DFT results

LAK on r2SCAN geometries run on low-density a-InGaZnO₄ model with ρ = 5.24 g·cm⁻³, H atom (neighbours Zn at 1.68 Å (which has 3 O), Zn at 1.74 Å (4 O); nearest O at 2.38 and 2.44 Å) with the most spin in its sphere at an O vacancy holding two H (charge +1; as two H on metals; the missing O was bonded to 2 In and 2 Zn; nearest metals In at 2.0 Å, In at 2.2 Å, Zn at 2.2 Å, Zn at 2.3 Å and Ga at 3.4 Å) (remark: a learned potential made the glass; this form is never the stable one in HSE06) finished: net s spin on the atom (in its PAW sphere) = 0.157 electrons